* In-Au-Pd-Sn compound InAuPdSn (P3m1, #156): LDA formation energy -0.40 eV atom⁻¹
* ordered ScSb₀.₂₅P₀.₇₅ (Pm3̄m, #221): PBEsol incompressibility 93 GPa
* K (Im-3m), at 4 GPa: PBEsol (remark: doubtful) directionally averaged linear coefficient of thermal expansion (CTE) at room temperature 13.92 10⁻⁶/K, heat-capacity-weighted average of the mode Grüneisen parameters at room temperature 0.722; vs measured: K (Im-3m) at ambient pressure: linear thermal expansion coefficient = 84 10⁻⁶/K (mean, mostly over 0-100 C), Grüneisen parameter = 1.34 (298 K, from thermal expansion data)
* Ge2SiC (P-4m2), -1.5% biaxial strain in the (001) plane: PBEsol polycrystalline shear wave velocity 3.928 km/s, θD from the mean sound velocity 515.4 K